Computed values

* SiH2I2 adsorbed on bare Rh(111), coverage 1.01 per nm², reacted: split into SiH (on Rh), H (on Rh) and 2 × I (on Rh), 1 Si-H and 2 I-Si bonds opened: rev-vdW-DF2 d_min(Si_ads-Rh_surf) 2.29 angstrom
* Si2 adsorbate on the Al/Rh-terminated RhAl(110) facet: rev-vdW-DF2 (remark: an adsorbate's atoms are at most weakly bonded to each other) d_min(Si–Rh), adsorbate Si to surface Rh 2.43 angstrom, d_min(Si–Al), adsorbate Si to surface Al 2.44 angstrom, Si–Si bond distance in the adsorbate 2.59 angstrom
* SiH3SiHSiH3 on Si-terminated RhSi(011) in the MnP structure, indexed with b < a < c: rev-vdW-DF2 (remark: an adsorbate has partly split) d_min(Si–Rh), adsorbate Si to surface Rh 2.38 angstrom, minimum Si(ads)-Si(surf) bond distance 2.54 angstrom, d_min(H–Rh), adsorbate H to surface Rh 1.70 angstrom, d_min(H–Si), adsorbate H to surface Si 1.78 angstrom, largest Si-H bond length inside the adsorbate 1.76 angstrom, largest Si-Si bond length inside the adsorbate 2.87 angstrom